{"compound": "Rb2BaOsO6", "space_group": "R-3", "method": "r2SCAN meta-GGA", "Vzz(Os) [×10²¹ V/m²]": 0.039, "EFG asymmetry (Os)": 0.00, "absolute value of eQV_zz/h at the osmium nucleus [MHz]": 0.815, "highest ν_NQR(Os) [MHz]": 0.407}
{"compound": "Ca2Rh3IrP4", "space_group": "P-4m2", "method": "r2SCAN meta-GGA", "Vzz(Ir) [×10²¹ V/m²]": -4.63, "EFG asymmetry (Ir)": 0.00}
{"compound": "Mg3PtAu", "space_group": "Fmmm", "method": "r2SCAN meta-GGA", "Vzz(Pt) [×10²¹ V/m²]": -34.0, "EFG asymmetry (Pt)": 0.31, "Vzz(Au) [×10²¹ V/m²]": -22.6, "EFG asymmetry (Au)": 0.23, "absolute value of eQV_zz/h at the gold nucleus [MHz]": 299, "highest ν_NQR(Au) [MHz]": 151}
{"compound": "MnPt2Zn", "space_group": "I4/mmm", "method": "r2SCAN meta-GGA", "Vzz(Pt) [×10²¹ V/m²]": 17.3, "EFG asymmetry (Pt)": 0.00}
{"compound": "FrAu", "space_group": "Cmcm", "method": "r2SCAN meta-GGA", "Vzz(Au) [×10²¹ V/m²]": 18.8, "EFG asymmetry (Au)": 0.73, "absolute value of eQV_zz/h at the gold nucleus [MHz]": 249, "highest ν_NQR(Au) [MHz]": 135}
{"compound": "Sr12Au6In", "space_group": "Im-3", "method": "r2SCAN meta-GGA", "Vzz(Au) [×10²¹ V/m²]": 17.9, "EFG asymmetry (Au)": 0.28, "absolute value of eQV_zz/h at the gold nucleus [MHz]": 237, "highest ν_NQR(Au) [MHz]": 120}
{"compound": "SrPtAu2In", "space_group": "Imm2", "method": "r2SCAN meta-GGA", "Vzz(Pt) [×10²¹ V/m²]": 19.8, "EFG asymmetry (Pt)": 0.96}
{"compound": "BaSr2Au", "space_group": "R-3m", "method": "r2SCAN meta-GGA", "Vzz(Ba) [×10²¹ V/m²]": -3.57, "absolute value of eQV_zz/h at the barium nucleus [MHz]": 20.4, "highest ν_NQR(Ba) [MHz]": 10.2, "Vzz(Sr) [×10²¹ V/m²]": 0.61, "EFG asymmetry (Sr)": 0.00}
{"compound": "Y2Cr2C3", "space_group": "C2/m", "method": "r2SCAN meta-GGA", "Vzz(Y) [×10²¹ V/m²]": 6.95, "EFG asymmetry (Y)": 0.44, "Vzz(Cr) [×10²¹ V/m²]": -6.39, "EFG asymmetry (Cr)": 0.13, "absolute value of eQV_zz/h at the chromium nucleus [MHz]": 23.2, "highest ν_NQR(Cr) [MHz]": 11.6}
{"compound": "Sr2IrN2", "space_group": "I4/mmm", "method": "r2SCAN meta-GGA", "Vzz(Ir) [×10²¹ V/m²]": -73.0, "EFG asymmetry (Ir)": 0.00}
{"compound": "La8CoRhPt2", "space_group": "P2/m", "method": "r2SCAN meta-GGA", "Vzz(Pt) [×10²¹ V/m²]": -36.0, "EFG asymmetry (Pt)": 0.59}
{"compound": "KNa3Au2Bi2", "space_group": "Pm", "method": "r²SCAN+rVV10", "Vzz(Au) [×10²¹ V/m²]": -36.3, "EFG asymmetry (Au)": 0.60}
{"compound": "SrAu3Zn2", "space_group": "P6/mmm", "method": "r2SCAN meta-GGA", "Vzz(Au) [×10²¹ V/m²]": 13.6, "EFG asymmetry (Au)": 0.69}
{"compound": "Au4BiSb", "space_group": "Amm2", "method": "r2SCAN meta-GGA", "Vzz(Au) [×10²¹ V/m²]": 11.9, "EFG asymmetry (Au)": 0.35, "absolute value of eQV_zz/h at the gold nucleus [MHz]": 157, "highest ν_NQR(Au) [MHz]": 80.1}
{"compound": "AgAuIn4", "space_group": "P4/mmm", "method": "r2SCAN meta-GGA", "Vzz(Au) [×10²¹ V/m²]": 1.82, "EFG asymmetry (Au)": 0.00, "absolute value of eQV_zz/h at the gold nucleus [MHz]": 24.0, "highest ν_NQR(Au) [MHz]": 12.0}
{"compound": "Pd6Pt2Bi", "space_group": "C2/m", "method": "r2SCAN meta-GGA", "Vzz(Pt) [×10²¹ V/m²]": -6.05, "EFG asymmetry (Pt)": 0.34}